{"formula": "SrCo3O6", "sg": "C2/m", "xc": "r²SCAN+U", "minimum cobalt–oxygen bond distance d_min [Å]": 1.88, "minimum strontium–oxygen bond distance d_min [Å]": 2.49}
{"formula": "orthorhombic InCu₂Te₃", "sg": "No. 44", "xc": "r²SCAN+rVV10", "formation energy [eV atom⁻¹]": -0.24}